Simulation summary

Cu2ZnIn2S5 (Cm, #8) | HSE | theoretical direct band gap: 1.221 eV
Bi2Ge2O7 (Fd-3m, #227), in the Bi2Sn2O7 lattice | HSE | theoretical direct band gap: 3.441 eV
zinc-blende InSb (F-43m, #216) | HSE12s | theoretical direct band gap: 0.351 eV [expt.: band gap = 0.17 eV (ZnS type, 298 K)]
HfZrMo4O16 (C2, #5), (001) biaxial strain, ε = +1% | r2SCANh | theoretical direct band gap: 4.170 eV | median of the energy distribution of optical transitions: 7.984 eV